First-principles data

| crystal | space group | case | theory | result |
|---|---|---|---|---|
| C15 Co₂Hf(110) surface | Fd-3m | terminated by half a layer of Co, with HfCo beneath | DFT (r2SCAN) | Co magnetic moment (topmost sites, within atomic spheres) 1.72 μ_B |
| Ca3Cu2O4Br2 | I4/mmm | (001) surface, ending in Br over Ca | r²SCAN+rVV10 | Cu magnetic moment (topmost sites, within atomic spheres) 0.49 μ_B |
| UGd₂S₅(001) surface | Pnma | S-terminated, with S and 2 S beneath | DFT (r2SCAN) | U magnetic moment (topmost sites, within atomic spheres) 1.80 μ_B; Gd magnetic moment (topmost sites, within atomic spheres) 6.97 μ_B |
| GaCu₂CaF₈(010) surface | C2/m | terminated by 2 F, with CaCu₂GaF₄ beneath | DFT (r2SCAN) | Cu magnetic moment (topmost sites, within atomic spheres) 0.35 μ_B |
| Ga₃PdCe(101) surface | Cmcm | Ga-terminated, with CePdGa beneath | DFT (r2SCAN) | Ce magnetic moment (topmost sites, within atomic spheres) 1.08 μ_B |
| RhNiF₆(01-12) surface | R-3 | terminated by half a layer of F, with 2 F and NiRh beneath | DFT (r2SCAN) | Rh magnetic moment (topmost sites, within atomic spheres) 0.55 μ_B; Ni magnetic moment (topmost sites, within atomic spheres) 1.69 μ_B |
| CeN | Fm-3m | (100) surface, ending in CeN over CeN | DFT (r2SCAN) | Ce magnetic moment (topmost sites, within atomic spheres) 0.78 μ_B |
| AlCrSe3 | Cmc21 | (010) surface, ending in Se over Se and Al | r²SCAN+rVV10 | Cr magnetic moment (topmost sites, within atomic spheres) 2.93 μ_B |
| YbNi4Cd | F-43m | (100) surface, ending in half a plane of Yb over 2 Ni | DFT (r2SCAN) | Yb magnetic moment (topmost sites, within atomic spheres) 0.21 μ_B |
| InSr₅Ge₂(101) surface | I4/mcm | terminated by half a layer of Sr, with half a layer of In, half a layer of Sr and Ge beneath | DFT (r2SCAN) | In magnetic moment (topmost sites, within atomic spheres) 0.41 μ_B |
| MnSn5Se6 | C2/m | (10-1) surface, ending in Se over MnSn5Se4 | r²SCAN+rVV10 | Mn magnetic moment (topmost sites, within atomic spheres) 4.34 μ_B |
| MnCrO4 | Cmcm | (011) surface, ending in 4 O over Cr | r²SCAN+U | Cr magnetic moment (topmost sites, within atomic spheres) 0.25 μ_B; Mn magnetic moment (topmost sites, within atomic spheres) 3.96 μ_B |
| γ′-AlNi₃(110) surface | Pm-3m | terminated by half a layer of Ni, with NiAl beneath | DFT (r2SCAN) | Ni magnetic moment (topmost sites, within atomic spheres) 0.47 μ_B |
| Ti₂MnO₄(110) surface | I4₁/a | terminated by half a layer of Mn, with O beneath | r²SCAN+U | Mn magnetic moment (topmost sites, within atomic spheres) 4.17 μ_B |
| Cr₂Ag₂GeS₆(13-1) surface | C2/m | terminated by 3 S, with Ag₂Cr₂Ge beneath | DFT (r2SCAN) | Cr magnetic moment (topmost sites, within atomic spheres) 2.69 μ_B |
| C₁₀H₁₈Cu₂N₄O₁₀(01-1) surface | P-1 | terminated by H (out of H₂O₂), with O (out of NHO), H, half a layer of H, H, N, NH (out of NHO), Cu, HO₂ (out of H₂O₂) and H beneath | r²SCAN+rVV10 | Cu magnetic moment (topmost sites, within atomic spheres) 0.64 μ_B |
| YFe2Si2 | I4/mmm | (101) surface, ending in half a plane of Y over Fe | DFT (r2SCAN) | Fe magnetic moment (topmost sites, within atomic spheres) 2.50 μ_B |
| Fe₃N(010) surface | C222₁ | N-terminated, with 2 Fe beneath | DFT (r2SCAN) | Fe magnetic moment (topmost sites, within atomic spheres) 2.80 μ_B |
| Ir₂Ba₄O₉(01-12) surface | P-3m1 | terminated by half a layer of O, with Ir, 2 O and BaO beneath | DFT (r2SCAN) | Ir magnetic moment (topmost sites, within atomic spheres) 0.87 μ_B |
| Mn₄YLaGe₄(101) surface | P4/mmm | terminated by 2 Ge, with 2 Mn beneath | DFT (r2SCAN) | Mn magnetic moment (topmost sites, within atomic spheres) 3.96 μ_B |
| SrMn(SeO4)2 | R-3 | (2-1-112) surface, ending in 2 O (out of SrMn(SeO4)2) over SrMnSe2O6 (out of SrMn(SeO4)2) and SrMn(SeO4)2 | r²SCAN+U | Mn magnetic moment (topmost sites, within atomic spheres) 4.18 μ_B |
| Gd2TiO5 | Pnma | (001) surface, ending in O over Gd | DFT (r2SCAN) | Gd magnetic moment (topmost sites, within atomic spheres) 6.81 μ_B |
| RuMnSrAs₂(001) surface | I-4m2 | terminated by half a layer of Sr, with As beneath | DFT (r2SCAN) | Mn magnetic moment (topmost sites, within atomic spheres) 3.43 μ_B |
| Fe₂CaSi₂(001) surface | I4/mmm | terminated by half a layer of Ca, with Si beneath | DFT (r2SCAN) | Fe magnetic moment (topmost sites, within atomic spheres) 2.34 μ_B |